HSE06 run on hexagonal lanthanum oxide, pair made of Hf incorporated on the La sublattice and F incorporated on the O sublattice, charge -1, spin 1/2, on the O site with 6 La at a mean 2.73 Å, about C1 symmetry, nucleus: La with 7 O at 2.30 to 2.90 Å, 3.7 Å from the atom with the most spin (remark: the cell is far too small for this state; the isotropic part lacks core polarization) finished: ¹³⁹La Fermi contact hyperfine coupling = 16.3 MHz, anisotropic HF constant b of ¹³⁹La (defined by A∥ = a + 2b) = 6.64 MHz
B3LYP-D4/C-PCM with 12 explicit outer waters run on aqueous [Fe(H3SiO4)2(H2O)4], octahedral, quintet, ligand bound by 2 O, protonated at O ×6; ligand, in any protonation state: silicate finished: d_av(Fe–O_ligand) = 2.111 Å, mean Fe–O(water) bond distance = 2.216 Å, number of hydrogen bonds accepted from the solute by outer-shell water molecules = 8, count of accepted hydrogen bonds from outer-sphere water = 7
CCSD(T)//ωB97X-D3(BJ) run on gaseous AuMe(PF3), name: methyl(trifluorophosphine)gold (remark: not checked against measurements) finished: IE_v = 9.62 eV, adiabatic ionisation potential (AIP) = 9.12 eV, adiabatic electron affinity = 0.38 eV, VDE (anion) = 3.10 eV
optB88-vdW//rev-vdW-DF2 run on Cl loss from adsorbed CoCl₂ to give CoCl* and Cl* on the Al/Co termination of CoAl(110) in the presence of preadsorbed Co (17.6 atoms nm⁻²), surface cell area 0.91 nm² (remark: this method puts whole depositions too far uphill; it may split as it lands; an adsorbed state may be short-lived) finished: reaction energy for separately adsorbed reactants and products = -0.21 eV
rev-vdW-DF2 run on HCOOH(ads) → HCO(ads) + OH(ads) on Cp-precovered Mo(321) (2.4 (Cp) per nm²), surface cell area 1.67 nm² (remark: this method missed its lab check on clean surfaces' barriers; the layer rearranges into a lower form than its reference; the layer has a lower arrangement that the search missed) finished: reverse activation barrier from the separately adsorbed products = 1.74 eV
DD-RSH-CAM run on ordered Mg₀.₂₅Zn₀.₇₅Se (P4̄3m, #215), Ru incorporated on the Zn sublattice, ordered phase of the alloy finished: Ru–Se nearest-neighbour bond length for charge +2 = 2.35 Å, Δr(Ru) from the lattice site, q = +2 = 0.02 Å, Ru–Se nearest-neighbour bond length for charge +1 = 2.51 Å, Δr(Ru) from the lattice site, q = +1 = 0.01 Å, Ru–Se nearest-neighbour bond length for charge 0 = 2.55 Å, Δr(Ru) from the lattice site, q = 0 = 0.00 Å
RPBE//r2SCAN+rVV10 run on LaF₃(0001) surface, reaction La(NH2)3* → La vacancy + La(NH2)3(g) at a top La atom (originally bonded to 9 F), 1.33 nm² surface cell (remark: not checked against measurements; a state may be metastable) finished: E_des of the etch product = 2.51 eV
rev-vdW-DF2//r2SCAN+rVV10 run on chlorine-terminated Si(111) surface, reaction GeH2(g) + Cl* → GeH2Cl* (insertion in a surface bond) at a surface Si atom, 1.15 nm² supercell (remark: not checked against measurements; the saddle covers only part of the step; the saddle may be that of another motion) finished: intrinsic activation energy (adsorbed state to transition state) = 0.18 eV, ΔE‡ relative to separated reactants = -0.15 eV, reverse activation barrier E_a,r = 1.47 eV, overall reaction barrier, taken as the largest uphill energy difference from any earlier to any later state = 0.18 eV
rev-vdW-DF2//r2SCAN+rVV10 run on adsorbate-free Ir(111), reaction CoCp2 → Co(C5H5)* + C5H5* (dissociative adsorption), 1.02 nm² surface cell (remark: not checked against measurements) finished: energy of adsorption before reaction, with negative values for bound states = -1.69 eV, ΔE_rxn from the separated reactants to the product, at the most favourable site found = -3.74 eV
r2SCAN+rVV10 on r2SCAN geometries run on an extra Mo atom in amorphous CaMgSi2O6, charge +4, Fermi level at mid-gap, mean over cells' lowest sites (remark: not checked against measurements; a learned potential made the glass) finished: solution energy with bulk molybdenum as the reference state = 2.48 eV, solution energy referenced to the isolated Mo atom = -3.51 eV
r2SCAN+rVV10 run on a single Pb adatom on Pt(100) finished: distance to the closest Pt atom at the transition state for the easiest surface hop = 2.65 Å, vertical distance above the clean surface's outermost atom at the saddle of the minimum-barrier hop = 2.26 Å, Bader charge at the saddle point of the lowest-barrier hop = 0.78 e, abs(m_s) of the adatom from Hirshfeld partitioning, saddle point of the lowest-barrier hop = 0.00 μ_B
DLPNO-CCSD(T)/CBS//B3LYP-D4 plus ωB97M-V/SMD solvation run on aqueous Si–Si hydrolysis of the silicon model cluster Si(SiH₃)F₂–SiH₃, associative reaction in pure water with 2 more waters included explicitly (remark: this method missed its lab check) finished: free energy of the pre-reaction complex with respect to the isolated reactants at 25 °C = 26.7 kJ mol⁻¹, free energy of TS1 (Si–O formation with H transfer) relative to the isolated reactants at 25 °C = 76.1 kJ mol⁻¹, free energy ΔG of the reaction intermediate referenced to infinitely separated reactants (adduct, 25 °C) = 52.3 kJ mol⁻¹, free energy of the second transition state (Si–Si bond breaking, 2 hydrogen transfers) with respect to the isolated reactants at 25 °C = 107.1 kJ mol⁻¹, relative Gibbs energy of the post-reaction complex (25 °C, separated reactants as zero) = -98.6 kJ mol⁻¹